First-principles data

gaseous Mo(cod)(CO)3 (name: tricarbonyl(1,5-cyclooctadiene)molybdenum) was studied in ωB97M-V without VV10//ωB97X-D3(BJ) (remark: not checked against measurements), where its average static electronic dipole polarizability equals 27.3 Å3.
Within r2SCAN+rVV10, Lu/Nb co-substituted Pca2₁ Hf0.5Zr0.5O2 (Lu on 12.5% of cation sites, Nb on 12.5% of cation sites) (stress-free, one quasi-random Hf12Zr12Lu4Nb4O64 cell) is found to have a mean Bader charge on Lu atoms of 2.22 e, a mean Bader charge on Hf atoms of 2.73 e, a mean Bader charge on Zr atoms of 2.69 e, a mean Bader charge on Nb atoms of 2.88 e and a mean Bader charge on O atoms of -1.33 e.
Within HSE06-D3(BJ)//r2SCAN+rVV10, the reaction Hf(Me2amd)2* + 2 F* → Hf vacancy + HfF2(Me2amd)2(g) (Me2amd = N,N'-dimethylacetamidinate) at a top Hf atom (originally bonded to 6 F) on (100) facet of HfF4 (1.52 nm² cell) (remark: not checked against measurements; a state may be metastable) is found to have a desorption energy of the etching product of 3.97 eV.
An O atom (bonded to 3 In and 1 Zn; 3.62 Å from the defect) at interstitial H (charge -1; as H on metal; nearest metals Ga at 1.6 Å, Zn at 2.4 Å, In at 2.7 Å, In at 3.3 Å and In at 3.3 Å) in amorphous In-Ga-Zn oxide (In:Ga:Zn = 2:1:1) was studied in r2SCAN (remark: not checked against measurements; a learned potential made the glass; usually not the lowest form at this charge; without the cell's charged background, about 0.2 eV higher per unit of positive charge; with the core hole its sign may differ), where its O 1s BE shift (initial state only) vs. mean O BE of the defect-free film equals -0.18 eV and its O 1s BE shift (initial state only, same atom, defective minus pristine) equals -0.20 eV.
An O atom (bonded to 2 In and 2 Zn at 1.99 to 2.24 Å) in amorphous In-Zn-O with In:Zn = 1:2 (defect-free, quenched sample 1) was studied in r2SCAN with semicore states (remark: such values missed their lab check; a learned potential made the glass), where its ¹⁷O quadrupolar coupling constant C_Q equals -2.81 MHz.
Within r2SCAN, F on O's site in amorphous In-Zn oxide (In:Zn = 1:3) (at an O site originally bonded to Zn at 1.97 Å, Zn at 1.99 Å, Zn at 2.06 Å, In at 2.22 Å, Fermi level at the conduction band minimum, against ½F2 and ½O2) (remark: a learned potential made the glass; not checked against measurements; one site in one model; in a larger cell the conduction band may take its electrons) is found to have an energy required to form the defect in charge state -1 of 2.80 eV.
A F–F defect pair (F(O)–F(O)) in low quartz (SiO2) (charge +1, spin 1/2, about C1 symmetry, nucleus: O with 2 Si at 1.59 to 1.63 Å, 1.59 Å from the atom with the most spin, the lower in isotropic coupling's size of 2 such) was studied in r2SCAN on HSE06 geometries (remark: this charge is never the stable one), where its oxygen-17 quadrupole coupling constant (QCC) equals -5.35 MHz and its spin density integrated over the atom's Voronoi cell equals 0.048 electrons.
hexagonal LaAu2 (space group P6/mmm, no. 191) (r2SCAN structure) was studied in HSE06 (remark: the lattice has imaginary phonons at 295 K in one or more functionals), where its average Fermi velocity equals 7.34 ×10⁵ m/s.
Within HSE06 ΔSCF on r2SCAN+rVV10 geometries, a Cl atom (bonded to Al; accepting an H bond from O; one of 3 alike) of intact adsorbed AlCl3 on (0001) surface of 4H-SiC with every top-layer Si atom terminated by a single OH (coverage 1.02 per nm²) (remark: its lab check passed, but had no case like this; an idealized termination) is found to have a BE(Cl 2p3/2) relative to E_vac of the surface prior to adsorption (single-line experimental calibration) of 202.78 eV.
Within DD-PBE0 on HSE06 geometries, interstitial Al (Al(i)) in wurtzite AlN (space group P6_3mc, no. 186) (charge 0, spin 1/2, about Cs symmetry, nucleus: Al with 3 N at 1.85 to 2.00 Å and 6 Al at 2.30 to 2.57 Å, part of the defect, 2.3 Å from the atom with the most spin) is found to have a ²⁷Al nuclear quadrupole coupling constant (NQCC) of -23.5 MHz and a spin density integrated over the atom's Voronoi cell of 0.164 electrons.
The initial uptake of MoO2Cl2 after the inhibitor 1,2,4-triazole (100 Pa; a layer with a one-molecule gap in each cell wherever it stays) on bare Mo(110) versus amorphous Si3N4 with 4.3 NH2 and 4.3 NH per nm² (precursor at 10 Pa) was studied in transition-state theory on optB88-vdW//r2SCAN+rVV10 (no better than guessing on published processes) (remark: r2SCAN+rVV10 missed its lab check on sticking probabilities; first steps on ideal surfaces, not a film's selectivity; one patch of a glass that a learned potential made; the slab has a lower form; this approach missed its lab check on selectivity; uptake on Mo(110) may be too high), where its log10[uptake rate on Mo(110) / uptake rate on Si3N4] at 400 °C equals 6.7 and its log10[uptake rate on Mo(110) / uptake rate on Si3N4] at 550 °C equals 6.4.
A C atom (in C9H9O3Ru; bonded to O and Ru, and to 3 Ru of the surface; one of 2 alike) of the adsorbed product of the step Ru(dmbd)(CO)3 → C9H9O3Ru* + H* (Ru(dmbd)(CO)3 dissociates at a C-H bond of one of the diene's methyls; dmbd = 2,3-dimethylbutadiene) on Ru(0001), with a quarter layer of O in hcp hollows (2×2) (coverage 0.99 per nm²) was studied in RPBE ΔSCF on r2SCAN+rVV10 geometries (remark: not checked against measurements; the product may have lower forms), where its C 1s core-level shift (CLS), vacuum-referenced by adding the adsorbate-free surface's work function, from the C with bonded neighbors O and Ru in gaseous Ru(dmbd)(CO)3 equals -2.18 eV.